Simulation summary

formula	symmetry	system	experiment	method	remark	result
orthorhombic Y2CoRu2	Immm, no. 71	-	-	DFT-PBEsol	-	V/N 18.7 Å^3/atom
trigonal Zr5SSe9	P3m1, no. 156	-	-	HSE06+D3	-	calculated band gap Eg 0.99 eV
rhombohedral CaZnCdTeO6	R3, no. 146	-	-	MACE-MPA-0 (machine-learned potential)	-	V/N 12.9 Å^3/atom
B2AsN	P-4m2	-	-	GFN1-xTB (tight binding)	-	c13 133.4 GPa; c33 426.0 GPa; c44 188.8 GPa; ν (Hill average) 0.202; estimated Vickers hardness (empirical correlation) 26.58 GPa; longitudinal acoustic velocity (polycrystalline average) 9.780 km s⁻¹
tetragonal Hf2FeCo	P4/mmm, no. 123	-	-	DFT (LDA)	-	density of states N(E) averaged over approximately EF ± 0.2 eV 0.871 states/eV per atom; avg. Fermi velocity vF 3.056 10⁵ m/s; spin polarization near EF 11.49 %; highest spin magnetic moment among all atomic sites 0.295 μB
Ni3Ag3Sn2	P4mm	-3.6% biaxial strain in the (001) plane	-	PET-OMat-S (machine-learned potential)	doubtful: it relaxed to a cell whose proportions differ from the given one's by over 8%	V/N 15.8 Å^3/atom
wurtzite BeO	P63mc	-1.2% uniaxial strain along [1-100]	-	MS1	-	hole effective mass (harmonic mean over directions) 1.174 mₑ; E_strained − E_unstrained 1.415 meV/atom; axial stress under uniaxial loading (tensile positive) -5.086 GPa
monoclinic LuI3O9	P2_1/c, no. 14	-	-	DFT-PBEsol	-	incompressibility 33 GPa
cubic CuCr2Te4	Fd-3m, no. 227	tetrahedral spin order	CuCr2Te4 (normal spinel, Fd-3m): saturation moment per atom = 0.704 μB	DFT (LDA)	-	net spin moment 0.00 μB/atom
antifluorite Ca2Ge	-	-	-	GW (G0W0@PBE)	-	calculated minimum direct band gap 1.216 eV
L10 NiPt	-	under +3% shear between [001] and [100]	unstrained NiPt (disordered, Fm-3m): saturation moment per atom = 0.25 μB (disordered, vibrating sample magnetometer)	DFT (LDA)	-	net spin moment 0.34 μB/atom
hexagonal CeSn	P6_3/mmc, no. 194	-	-	DFT-PBEsol	-	avg. Fermi velocity vF 0.650 10⁵ m/s; relative energy E_rel (reference: I41/amd structure) 330.1 meV/atom
Ag2Pd3Sn	C2/m	-	-	DFT (r2SCAN)	-	density of states N(E) averaged over approximately EF ± 0.2 eV 0.314 states/eV per atom
orthorhombic BaGa4O7	Pmn2_1, no. 31	(001) biaxial strain, ε = +0.5%	-	DD-r2SCANH	-	calculated band gap Eg 6.11 eV
tetragonal Ca5In4Al	P4/mmm, no. 123	-	-	rev-vdW-DF2	doubtful: it includes the strain energy of another functional's geometry	formation energy -0.46 eV per atom
trigonal Ta2Sn2S7Se	P3m1, no. 156	under +4.5% shear between [11-20] and [1-100]	-	hybrid DFT (HSE06)	-	calculated band gap Eg 0.00 eV
rhombohedral KUF6	R-3, no. 148	-	-	SevenNet-0 (machine-learned potential)	-	Voigt–Reuss–Hill shear modulus 3.25 GPa; Young's modulus (Voigt–Reuss–Hill average) 9.06 GPa; c11 24.64 GPa; c12 15.07 GPa; c13 6.38 GPa; c33 25.01 GPa
orthorhombic Pt3AgCu4	Pmm2, no. 25	uniaxial [010] strain of -3%	-	hybrid DFT (HSE06)	-	density of states N(E) averaged over approximately EF ± 0.2 eV 0.325 states/eV per atom; axial stress under uniaxial loading (tensile positive) -1.997 GPa
TiNi2Al	P4/mmm	-	-	BEEF-vdW	-	lowest zone-centre optic mode frequency (negative when imaginary) 146.7 cm⁻¹
orthorhombic Ce3Pt4Ge2Si2	Immm, no. 71	external pressure of 4.5 GPa	-	DFT-PBEsol	-	density of states N(E) averaged over approximately EF ± 0.4 eV 2.389 states/eV per atom; spin polarization near EF 6.92 %; highest spin magnetic moment among all atomic sites 0.184 μB
Pt2Pd3Ni3	Pmmm	-	-	DFT (r2SCAN)	-	net spin moment 0.57 μB/atom
Gd2Rh3Al	R-3m	at 5 GPa	-	rVV10+U	-	net spin moment 2.38 μB/atom
tetragonal Fe4N3	I4/mmm, no. 139	-	-	DFT (r2SCAN)	-	net spin moment 1.54 μB/atom
tetragonal Ba5Sn	P4/mmm, no. 123	with the lattice vectors of Ba5Ga	-	DFT (r2SCAN)	-	c44 6.34 GPa; ν (Hill average) 0.324; longitudinal acoustic velocity (polycrystalline average) 2.116 km s⁻¹; S-wave velocity of the polycrystalline material 1.079 km s⁻¹; Debye temperature (elastic) 94.97 K